Formula  Symmetry  System  Theory  Remark  Result  measured
Si3Ge(110) (P-4m2) [diamond structure (100)] with a LiBr(100) (Fm-3m) overlayer  -  -  r2SCAN+rVV10  -  interfacial work of separation 0.389 J/m^2; shortest distance across the interface 2.84 Å; interfacial dipole -0.00387 eV  -
film of CaF2(111) (Fm-3m) on Li2O(111) (Fm-3m)  -  -  r2SCAN+rVV10 with HSE06 band edges  -  valence band offset ΔE_v (positive if lower in Li2O) -4.93 eV; conduction band offset ΔE_c (positive if lower in Li2O) -2.10 eV  -
Sn/GaAs(001) interface  -  -  r2SCAN  -  energy per unit interface area 0.456 J/m^2  -
film of GaF3(01-12) (R-3c) on TeO3(01-12) (R-3c), fit 2  -  -  r2SCAN+rVV10 with HSE06 band edges  -  valence band offset ΔE_v (positive if lower in TeO3) -1.75 eV; conduction band offset ΔE_c (positive if lower in TeO3) 2.87 eV  -
V3B4(001) (Immm) with a Pt(100) (Fm-3m) overlayer, fit 3  -  -  r2SCAN+rVV10  -  interfacial work of separation 5.47 J/m^2; shortest distance across the interface 2.30 Å; ΔΦ (Pt relative to V3B4) 1.71 eV  -
Fm-3m LiCl(100) on I4mm Pb2ZrTiO6(110) [perovskite (100)]  -  -  r2SCAN+rVV10  -  interfacial work of separation 0.603 J/m^2; shortest distance across the interface 1.93 Å; interfacial dipole -0.0333 eV  -
Ti3AlC(100) (Pm-3m)/MgO(100) (Fm-3m) contact  -  -  r2SCAN+rVV10 with HSE06 band edges  this method failed a lab check: a barrier's change between two metals on one substrate  n-type barrier height 2.19 eV; p-type barrier height 4.51 eV  -
Ba4PbTi3O12  Imm2  -  r2SCAN  -  ΔH_f -3.03 eV/atom  -
CaMg2Bi2(0001) (P-3m1) with a TiTe2(0001) (P-3m1) overlayer  -  -  r2SCAN+rVV10  this method failed a lab check: work of separation  interfacial work of separation 0.506 J/m^2  -
Al(110) (Fm-3m)/ZnSe(110) (F-43m) contact  -  -  r2SCAN+rVV10 with HSE06 band edges  this method failed a lab check: a barrier's change between two metals on one substrate  n-type barrier height 0.859 eV; p-type barrier height 1.48 eV  Al on ZnSe: Schottky barrier for electrons 0.75 eV (300 K, n-type; average where reported values spread), Schottky barrier for holes 1.94 eV (interface Fermi level relative to valence-band maximum)
ScPt3(100) (Pm-3m)/NaCl(100) (Fm-3m) contact, fit 2  -  -  r2SCAN+rVV10 with HSE06 band edges  this method failed a lab check: a barrier's change between two metals on one substrate  n-type barrier height 3.23 eV; p-type barrier height 3.45 eV  -
CoGe2(201) (Cmce) with a Pt(110) (Fm-3m) overlayer  -  -  r2SCAN+rVV10  -  interfacial work of separation 3.95 J/m^2; shortest distance across the interface 2.44 Å; ΔΦ (Pt relative to CoGe2) 0.627 eV  -
ZnGa2GeP4  I-42m  (103) face  r2SCAN  -  surface energy per unit area 1.03 J/m^2  -
Sm2O2S(0001) (P-3m1) with a Pt(100) (Fm-3m) overlayer, fit 2  -  -  r2SCAN+rVV10  this method failed a lab check: work of separation  interfacial work of separation 1.65 J/m^2  -
WC/InP(110) interface  -  -  r2SCAN with HSE06 band edges  this method failed a lab check: a barrier's change between two contacts on one III–V crystal; this method failed a lab check: a barrier's change between two nitrides or other such compounds on Si or Ge  n-type barrier height 0.169 eV; p-type barrier height 1.17 eV  -
ZnS1−xTex (x = 0.6875)/ZnSe heterostructure on a (001) GaAs substrate  -  -  HSE06 with spin–orbit coupling  -  conduction band offset ΔE_c (positive if lower in ZnS0.3125Te0.6875) -0.274 eV; valence band offset ΔE_v (positive if lower in ZnSe) 0.908 eV; theoretical bandgap of ZnS0.3125Te0.6875 1.68 eV; theoretical bandgap of ZnSe 2.32 eV  -
IrTa on amorphous Al2O3  -  -  r2SCAN  a learned potential made the glass  work function Φ of the detached electrode 4.09 eV; work per unit area to separate the interface without relaxation 2.84 J/m^2  -
In0.5625Ga0.4375As0.0625Sb0.9375/In0.3125Al0.375Ga0.3125Sb heterostructure on a (001) In0.125Al0.875Sb substrate  -  -  HSE06 with spin–orbit coupling  -  conduction band offset ΔE_c (positive if lower in In0.5625Ga0.4375As0.0625Sb0.9375) 0.487 eV; valence band offset ΔE_v (positive if lower in In0.3125Al0.375Ga0.3125Sb) 0.195 eV; theoretical bandgap of In0.5625Ga0.4375As0.0625Sb0.9375 0.190 eV; theoretical bandgap of In0.3125Al0.375Ga0.3125Sb 0.872 eV  -
vertical MoTeSe/WSeS heterostructure of monolayers  -  -  r2SCAN+rVV10  -  interlayer adhesion energy 17.5 meV/Å²; interfacial distance 3.44 Å; interfacial dipole -0.00794 eV  -
Ag(110) (Fm-3m)/BAs(110) (F-43m) contact  -  -  r2SCAN+rVV10 with HSE06 band edges  this method failed a lab check: a barrier's change between two metals on one substrate  n-type barrier height 1.35 eV; p-type barrier height 0.405 eV  -
film of CuAlS2(101) (I-42d) on TiO2(110) (P42/mnm)  -  -  r2SCAN+rVV10 with HSE06 band edges  -  valence band offset ΔE_v (positive if lower in TiO2) 2.20 eV; conduction band offset ΔE_c (positive if lower in TiO2) 1.96 eV  -
Hf2Nb4SnC2P3  P-6m2  -  r2SCAN  -  theoretical VBM–CBM gap 0.00 eV  -
SnSe(010) (Cmcm) with a LaOCl(001) (P4/nmm) overlayer  -  -  r2SCAN+rVV10  -  interfacial work of separation 0.241 J/m^2; shortest distance across the interface 3.25 Å; interfacial dipole -0.266 eV  -
AgYTe2(001) (P-421m) with a Ta3Al2C(100) (P4132) overlayer  -  -  r2SCAN+rVV10  -  shortest distance across the interface 2.40 Å; interfacial dipole -0.0531 eV  -